Simulation summary

r2SCAN+rVV10 gives the reaction Ta-O + H2O → Ta-OH + H-O of one molecule with one Ta-O bond in glassy Ta2O5 (product of attack on Ta with 5 O ligands, at one bond of length 2.06 Å selected for a low TS, leaving O attached to 2 Ta at 139° relative to the bond) (remark: a learned potential made the glass; other bonds change too; the attacked bond doesn't fully break) a partial charge of the attacked tantalum from Bader analysis of 2.93 e, a leaving O Bader charge of -1.25 e, an atoms-in-molecules (AIM) net charge of the molecule's oxygen of -1.27 e and a Bader charge of the transferred hydrogen of 0.66 e.